Calculated properties

Crystal	Space group	Case	Method	Result	expt.
antifluorite Cu2Te	-	-	r²SCAN+D4	mass density 7.50 g/cc	Cu2Te (hexagonal, P6/mmm): density = 7.27 g/cm³
Ag2SiO3	P212121	-	Kwant, on bands from HSE06 with spin-orbit coupling	forward-bias peak tunneling current -4.2 log₁₀ of A/cm²; area-specific tunnel resistance at V = 0 2.3 log₁₀ of Ω cm²; tunneling current density at 0.3 V reverse bias -0.8 log₁₀ of A/cm²	-
Sr2CaNb4O8Te	P21/m	temperature: 300	r2SCAN meta-GGA	lattice thermal conductivity κL in the c direction at 300 K from the phonon BTE with the r2SCAN functional 1.82 W m⁻¹ K⁻¹	-
CaAl2Si2O8	P-3c1	-	r2SCAN meta-GGA	r2SCAN high-frequency relative permittivity 2.53	-
LiAg2AsTeS3	Pmn21	-	r2SCAN meta-GGA	magnetic moment 0.0 Bohr magnetons per atom	-
Cu2MoO4	P2/c	temperature: 900, bands: hse06, carriers: electrons, doping: 19	phonons at Γ and the response to a field (r²SCAN+U)	εs (AMSET input) 11.9; polar phonon effective energy ħω_eff 51 meV	-
Mg2B	P-3m1	-	r2SCAN meta-GGA	mean atomic volume 16 Å³/atom	-
Mg4Al2Te7	C2	-	r²SCANh	mean atomic volume 33 Å³/atom	-
Ag3Ru4Te9Br	P2_1	-	r²SCAN+rVV10	mass density 8.19 g/cc; formation energy ΔEcp relative to the most competing phases 58 meV/atom; cohesion energy 3.85 eV per atom; total density of states (TDOS) at EF 0.02 per eV per atom	-
K2WOF6	Cm	-	r²SCAN+U+rVV10	theoretical smallest direct band-gap energy Eg,dir 5.45 eV	-
CaCuB3As	I4/mmm	-	r2SCAN meta-GGA	mass density 4.48 g/cc; formation energy ΔEcp relative to the most competing phases 54 meV/atom; cohesion energy 5.07 eV per atom; total density of states (TDOS) at EF 0.14 per eV per atom	-
Ta2WB2	P4/mbm	start: r²SCAN	G₀W₀@r²SCAN	G0W0 quasiparticle lifetime of electrons 2 eV above the Fermi level 16.0 fs; hot-electron inelastic mean free path at 2 eV calculated with G0W0 8.6 nm; τh at 2 eV (G₀W₀) 17.4 fs; G0W0 hole inelastic mean free path at 2 eV 5.9 nm; hot-electron inelastic mean free path at 5 eV calculated with G0W0 1.3 nm	-